DFT results

Within HSE06, O<sub>4</sub>SbV in C2 is found to have a theoretical least direct gap of 2.82 eV.
Within HSE06, lithium yttrium carbide (LiYC) in P4/nmm is found to have a volume of 14 Å³/atom.